DFT results

TiNiGe in Pnma, holes in the valence band | r²SCAN + spin-orbit coupling (remark: The undoped crystal's own electrons and holes change the coefficient by 10 μV/K or more up to 10²¹ per cm³ at 300 K, up to 10²¹ at 600 K and up to 10²¹ at 900 K, and the second set's often at heavier doping and lower temperature too. Those values, of which some even have their sign reversed, hang on the overlap, and on giving electrons and holes the same relaxation time. HSE06 gives these bands no gap) | thermopower at 300 K for a doping level of 1e+18 cm⁻³ -27 μV/K | thermopower at 300 K for a doping level of 1e+19 cm⁻³ -27 μV/K | thermopower at 300 K for a doping level of 1e+20 cm⁻³ -21 μV/K | thermopower at 300 K for a doping level of 1e+21 cm⁻³ 51 μV/K
bismuth arsenate in I4₁/a, mobile electrons | HSE06 + spin-orbit coupling | thermopower at 300 K for a doping level of 1e+18 cm⁻³ -569 μV/K | thermopower at 300 K for a doping level of 1e+19 cm⁻³ -371 μV/K | thermopower at 300 K for a doping level of 1e+20 cm⁻³ -185 μV/K | thermopower at 300 K for a doping level of 1e+21 cm⁻³ -56 μV/K
Ba3ThSe7 in Imm2, holes | HSE06 + spin-orbit coupling | thermopower at 300 K for a doping level of 1e+18 cm⁻³ 556 μV/K | thermopower at 300 K for a doping level of 1e+19 cm⁻³ 361 μV/K | thermopower at 300 K for a doping level of 1e+20 cm⁻³ 191 μV/K | thermopower at 300 K for a doping level of 1e+21 cm⁻³ 67 μV/K
BaCaZnSb2 in Cmc21, electrons | HSE06 + spin-orbit coupling | thermopower at 300 K for a doping level of 1e+18 cm⁻³ -370 μV/K | thermopower at 300 K for a doping level of 1e+19 cm⁻³ -183 μV/K | thermopower at 300 K for a doping level of 1e+20 cm⁻³ -55 μV/K
covellite CuS in P63/mmc, holes | r²SCAN + spin-orbit coupling (remark: The undoped crystal's own electrons and holes change the coefficient by 10 μV/K or more up to 10²¹ per cm³ at 300 K, up to 10²¹ at 600 K and up to 10²¹ at 900 K, and the second set's often at heavier doping and lower temperature too. Those values hang on the overlap, and on giving electrons and holes the same relaxation time. r2SCAN can close a real gap. HSE06 gives these bands no gap) | thermopower at 300 K for a doping level of 1e+18 cm⁻³ 8 μV/K | thermopower at 300 K for a doping level of 1e+19 cm⁻³ 8 μV/K | thermopower at 300 K for a doping level of 1e+20 cm⁻³ 8 μV/K | thermopower at 300 K for a doping level of 1e+21 cm⁻³ 7 μV/K
Ca₆SnO₈ in Fm-3m, mobile electrons | HSE06 + spin-orbit coupling | thermopower at 300 K for a doping level of 1e+18 cm⁻³ -379 μV/K | thermopower at 300 K for a doping level of 1e+19 cm⁻³ -190 μV/K | thermopower at 300 K for a doping level of 1e+20 cm⁻³ -57 μV/K
apatite-type Ba₁₀(PO₄)₆S, holes in the valence band | r²SCAN + spin-orbit coupling (remark: The holes are so heavy that they may hop rather than move in bands, which the calculation assumes) | thermopower at 300 K for a doping level of 1e+18 cm⁻³ 722 μV/K | thermopower at 300 K for a doping level of 1e+19 cm⁻³ 523 μV/K | thermopower at 300 K for a doping level of 1e+20 cm⁻³ 325 μV/K | thermopower at 300 K for a doping level of 1e+21 cm⁻³ 119 μV/K
GaSiTe in R-3m, holes in the valence band | HSE06 + spin-orbit coupling | thermopower at 300 K for a doping level of 1e+18 cm⁻³ 356 μV/K | thermopower at 300 K for a doping level of 1e+19 cm⁻³ 172 μV/K | thermopower at 300 K for a doping level of 1e+20 cm⁻³ 53 μV/K